Simulation summary

HfAuCu4 (space group F-43m, no. 216), neutral Cu monovacancy (VCu), 24-atom cell / optB86b-vdW / density of states within about 0.4 eV of the Fermi level 0.415 states/eV per atom
Sc2AgSi2 (space group P4/mbm), neutral Sc-on-Ag antisite, 30-atom cell / BLYP / density of states within about 0.4 eV of the Fermi level 0.542 states/eV per atom
Ni5GaBi (space group P4/mmm, no. 123), Sn atom occupying a Bi lattice site (SnBi), 1 in 4 / r2SCAN / density of states within about 0.4 eV of the Fermi level 0.708 states/eV per atom
SrCu3O4 (space group Cmmm, no. 65) / PBEsol / density of states within about 0.4 eV of the Fermi level 0.333 states/eV per atom / spin polarisation near the Fermi level 4.03 % / largest spin moment on one atom 0.189 μB
Ti3CoSi2 (space group Pnnm, no. 58) / AM05 / density of states within about 0.4 eV of the Fermi level 0.789 states/eV per atom
FeCoPt6Ni6 (space group Cm, no. 8) / r2SCAN / density of states within about 0.4 eV of the Fermi level 0.864 states/eV per atom / spin polarisation near the Fermi level -57.08 % / largest spin moment on one atom 3.266 μB / energy of mixing from CoPt3Ni3 and FePt3Ni3 in the R3m structure -10.66 meV/atom
MnFe2MgN (space group P4/mmm) / LDA / density of states within about 0.4 eV of the Fermi level 1.141 states/eV per atom / spin polarisation near the Fermi level -16.76 % / largest spin moment on one atom 2.442 μB
Co9Se8 (space group I4/mmm, no. 139), neutral Co monovacancy (VCo) (7-fold site), 34-atom cell / WC / density of states within about 0.4 eV of the Fermi level 0.571 states/eV per atom